With LDA, we obtain for L12 PtNi3 (space group Pm-3m, cubic) (+1% biaxial strain in the (001) plane) a density of states N(E) averaged over approximately EF ± 0.2 eV of 1.704 states/eV per atom, a mean Fermi speed of 2.492 10⁵ m/s, a DOS spin polarization near EF of -62.44 % and a highest spin magnetic moment among all atomic sites of 0.705 μB.
With HSE06, we obtain for InGa3N3As (space group Cm, monoclinic) a density of states N(E) averaged over approximately EF ± 0.2 eV of 0.024 states/eV per atom.
With r2SCAN-L, we obtain for NbRhAl2 (space group P4/mmm, tetragonal) a density of states N(E) averaged over approximately EF ± 0.2 eV of 0.386 states/eV per atom and a mean Fermi speed of 4.865 10⁵ m/s.
Calculations on HfTi2SSe5 (space group P3m1, trigonal) with LDA yield a density of states N(E) averaged over approximately EF ± 0.2 eV of 0.243 states/eV per atom.
Calculations on MgCrCl6 (space group R-3, rhombohedral) with HSE06 (remark: doubtful: the run may have ended in a false, metastable or unconverged electronic or spin state) yield a density of states N(E) averaged over approximately EF ± 0.2 eV of 0.392 states/eV per atom and a highest spin magnetic moment among all atomic sites of 2.755 μB.
With rev-vdW-DF2, we obtain for LaYInAl (space group F-43m, cubic) (on the lattice of LaYInZn) a density of states N(E) averaged over approximately EF ± 0.2 eV of 0.454 states/eV per atom and a mean Fermi speed of 4.599 10⁵ m/s.
Calculations on C15 ZrCo2 with TM yield a density of states N(E) averaged over approximately EF ± 0.2 eV of 1.264 states/eV per atom.
With r2SCAN+SOC, we obtain for TaTi2N3 (space group R32) a density of states N(E) averaged over approximately EF ± 0.2 eV of 0.752 states/eV per atom.
With PBEsol, we obtain for CsCl-type TiCo (+2.25% shear strain between [001] and [110]) a density of states N(E) averaged over approximately EF ± 0.2 eV of 1.060 states/eV per atom, a mean Fermi speed of 3.187 10⁵ m/s, a DOS spin polarization near EF of 18.82 %, a highest spin magnetic moment among all atomic sites of 0.822 μB, an E(ε) − E(0) of 1.426 meV atom⁻¹ and a shearing stress (τ) of 1.568 GPa.
With r2SCAN+SOC, we obtain for InGa3PSb3 (space group P3m1, trigonal) (on the lattice of InGa3PAs3) a density of states N(E) averaged over approximately EF ± 0.2 eV of 0.111 states/eV per atom.
With r2SCAN+rVV10, we obtain for TaPd4 (space group I4/m) a density of states N(E) averaged over approximately EF ± 0.2 eV of 0.762 states/eV per atom.
Calculations on La3ZnAl3Si2 (space group P-62m, hexagonal) with PBEsol yield a density of states N(E) averaged over approximately EF ± 0.2 eV of 0.387 states/eV per atom, a Voigt–Reuss–Hill shear modulus of 38.84 GPa, an E_VRH of 99.54 GPa, an elastic stiffness constant C11 of 103.7 GPa, an elastic stiffness constant C12 of 56.36 GPa and an elastic stiffness constant C13 of 59.36 GPa.